DFT results

Within DFT-PBEsol, a single Ru adatom at a close-packed step of Pd(100) (remark: the same calculation in r2SCAN+rVV10 missed its lab check on metal adatoms; the adatom is metastable, as it's lower once it enters or rearranges the surface) is found to have an adsorption energy at the step's foot, from the free atom (negative if bound) of -5.969 eV.

Within r²SCAN molecular dynamics, one impact of a neutral 35 eV Ar atom on Mo(110) covered by a half-monolayer O adlayer in threefold hollows, (2×1) periodicity (incident along the normal, on a line that passes 0.97 Å from Mo 0.1 Å below the top and 1.70 Å from Mo at the top, slab at 0 K) (remark: not checked against measurements; one trajectory, not a mean) is found to have a kinetic energy of the reflected Ar of 8.26 eV, a share of its energy that the reflected Ar keeps of 23.6 %, an exit angle of the reflected Ar (from the normal) of 17 degrees and a scattering angle of the reflected Ar (from its incident direction) of 163 degrees.

Within harmonic transition-state theory on rev-vdW-DF2, the elementary step SiH3N(CH3)2* → N(CH3)2* + SiH3* over the Si termination of NbSi2(10-12) in the presence of preadsorbed niobium (16.9 atoms/nm²) (1.53 nm² cell) (remark: this method missed its lab check on clean surfaces' barriers; the surface itself rearranges; counts from the reactant's rearranged layer; the layer is metastable; only an estimate, as no saddle converged; may be too fast, as any rise to the separated fragments isn't counted) is found to have a log10 of the reaction probability per collision from the gas (300 °C) of 0.0.

Within DFT-r2SCAN, the (V_Se + N_Se) complex in ZnSe (charge -1, Cs symmetry) (remark: the structure may be metastable in r2SCAN) is found to have a mean distance from N to 4 Zn neighbours (for the defect's N, 64-site cell, one k-point) of 1.966 Å and a net spin moment of 0 μB.